First-principles data

HSE06 on r²SCAN geometries run on amorphous In-Ga-Zn oxide (In:Ga:Zn = 1:4:1), O atom (bonded to 1 In, 2 Ga and 1 Zn; 3.36 Å from the defect) at interstitial H (charge -1; as H on metal; nearest metals Ga at 1.8 Å, In at 1.9 Å, Ga at 2.8 Å, Ga at 3.0 Å and Zn at 3.2 Å) (remark: such values missed their lab check; a learned potential made the glass; usually not the lowest form at this charge) finished: ¹⁷O quadrupolar coupling constant C_Q = -3.63 MHz
LAK on r²SCAN geometries run on amorphous Ga-Zn oxide (Ga:Zn = 5:1), O atom (bonded to 2 Ga and 1 Zn; 2.62 Å from the defect) at interstitial H (charge +1; as a hydroxyl; nearest metals Ga at 2.3 Å, Ga at 2.4 Å, Ga at 2.6 Å, Zn at 2.6 Å and Ga at 3.1 Å) (remark: such values missed their lab check; a learned potential made the glass) finished: ¹⁷O quadrupolar coupling constant C_Q = 4.79 MHz